DFT results

| compound | symmetry | method | remark | formation energy [eV per atom] |
|---|---|---|---|---|
| tetragonal LaAuZn$_{3}$ | I4mm, #107 | vdW-DF2 | - | -0.51 |
| Cs₃KRb₂Au₃Cl₃ | Cm, monoclinic | r2SCAN+D3(BJ) | - | -1.25 |
| KTaAs2 | I-42d | WC | - | -0.15 |
| trigonal Al$_{6}$N$_{3}$PAs$_{2}$ | P31m, #157 | r2SCAN | - | -0.70 |
| GaAlIn2As2PSb | Pm | r2SCAN+rVV10 | doubtful: it includes the strain energy of another functional's geometry | -0.32 |
| rhombohedral FePtO$_{3}$ | R$\bar{3}$, #148 | r2SCAN | not the ground state | -0.88 |
| monoclinic BaSr$_{4}$N$_{2}$O$_{2}$ | C2/m, #12 | MACE-MPA-0 (machine-learned potential) | - | -1.36 |
| rhombohedral K$_{5}$NCl$_{2}$ | R$\bar{3}$m, #166 | HSE06 | doubtful: it includes the strain energy of another functional's geometry | -0.70 |
| CaMg2WO6 | R3 | PBEsol | - | -2.66 |
| tetragonal CaAuMnSi$_{2}$ | I$\bar{4}$m2, #119 | MACE-MPA-0 (machine-learned potential) | - | -0.44 |
| monoclinic barium bismuth oxide | C2/m, #12 | MACE-MPA-0 (machine-learned potential) | - | -1.98 |
| hexagonal TiNi$_{2}$Ge | P6$_{3}$/mmc, #194 | LAK | doubtful: it includes the strain energy of another functional's geometry | -0.44 |
| KNaZrCl6 | I-4 | r2SCAN+D3(BJ)-ATM | - | -2.21 |
| monoclinic MgAlSiN$_{3}$ | P2$_{1}$, #4 | PBEsol | - | -1.34 |
| tetragonal Al$_{3}$Sc$_{2}$Au$_{2}$Zn | P$\bar{4}$m2, #115 | r2SCAN | - | -0.51 |
| CaFeBiHfO6 | R3 | PBEsol | not the ground state | -2.25 |
| cubic Li$_{3}$VTe$_{4}$ | P$\bar{4}$3m, #215 | PBEsol | - | -0.54 |
| cubic ordered PtSi$_{0.75}$Ge$_{1.25}$ | P$\bar{4}$3m, #215 | LDA | - | -0.38 |
| monoclinic Sr$_{2}$PbS$_{4}$ | P2$_{1}$/m, #11 | rev-vdW-DF2 | doubtful: it includes the strain energy of another functional's geometry | -1.30 |
| YHf2TaO8 | I-4m2 | PBEsol | - | -3.06 |
| WNiCu2 | P4mm | PBEsol | - | 0.09 |
| LuNbS4 | P2/c | r2SCAN | - | -1.51 |
| tetragonal NbIr$_{4}$ | I4/m, #87 | PBEsol | - | -0.34 |
| tetragonal HgAt$_{2}$ | P4$_{2}$/nmc, #137 | PET-MAD-S 1.6+D3(BJ) (machine-learned potential) | - | -0.40 |